When Ba2Au3InGa4 (space group P-4m2) is calculated with r²SCAN, the indium 5p occupation number per atom is 2.2, the mean energy of the filled indium 5p states measured from the Fermi level is -3.36 eV, the gallium 4s occupation number per atom is 1.4, the mean energy of the filled gallium 4s states measured from the Fermi level is -6.04 eV, the gallium 4p occupation number per atom is 2.4 and the mean energy of the filled gallium 4p states measured from the Fermi level is -2.74 eV.